Q: What does r²SCAN+rVV10 give for a (111) slab of gallium tin telluride Ga2SnTe (I-42d, #122)?
A: The surface energy per unit area is 0.7 J/m^2.

Task: estimate the Boltzmann equation in PET-MAD, on a structure that the potential relaxed and DFT didn't result for Be2Ge3O8 (C2/m) (temperature: 300).
Answer: off-diagonal fraction κOD/κL at 300 K (phonon Boltzmann transport, MLFF) 1.00 %, proportion of heat-carrying phonon scattering due to 4-phonon interactions at 300 K (Peierls-Boltzmann equation, machine-learning force field) 3.0 %, phonon mean free path at 50% cumulative lattice thermal conductivity at 300 K (BTE, machine-learning potential) 89.8 nm, lattice thermal conductivity κa at 300 K (Boltzmann transport, ML potential) 22.48 W/(m K), MLIP-based phonon thermal conductivity in the b direction at 300 K from Boltzmann transport theory 48.80 W/(m K) and c-axis κ_lat at 300 K from Boltzmann transport with a machine-learned force field 33.38 W/(m K)

Task: estimate the DFT (r2SCAN) result for Fe4Ni5 (I4/mmm).
Answer: atomic volume 11 Å³/atom

Task: estimate the SCAN result for delafossite RhAgO2.
Answer: density ρ 7.95 g/cm³

Task: estimate the Boltzmann equation in PET-MAD, on a structure that the potential relaxed and DFT didn't result for the thallium mercury cadmium sulfide Tl2Hg2CdS4 (Pbcn, #60) (temperature: 300).
Answer: phonon ⟨Γ/ω⟩ at 300 K (MLIP, BTE) 12.25 %

Task: estimate the DFT (r2SCAN) result for In6SnO7(OH)7 (P1) (wavelength: 633, thickness: 10).
Answer: CIE a* -4, b* value -13, C* value in CIELAB colour space 13, solar absorptance of a flat surface 71 %, luminous transmittance in daylight (10 nm film) 98 % and energy width of the hyperbolic regime 0.03 eV

Q: What does DFT (r2SCAN) give for LiGaGe2N4 (Pmn21)?
A: The κph,a (300 K, r2SCAN BTE) is 71.79 W/(m K), the lattice thermal cond. κ_latt ∥ b (T = 300 K, r2SCAN, Boltzmann eq.) is 55.16 W/(m K), the κph ∥ c (300 K, BTE, r2SCAN) is 75.02 W/(m K), the mean free path above which phonons carry half of the heat at 300 K (Boltzmann transport, r²SCAN) is 324.8 nm, the mean κ_lat at 300 K with no phonon–isotope scattering (r2SCAN phonon BTE) is 74.68 W/(m K) and the four-phonon scattering fraction for heat-carrying modes at 300 K from the Boltzmann transport equation with r2SCAN is 1.9 %.

Q: What does DFT (r2SCAN) give for the Nb-V-Cd compound Nb2V5Cd7 (P4/mmm, #123)?
A: The E_form is 0.1 eV/atom.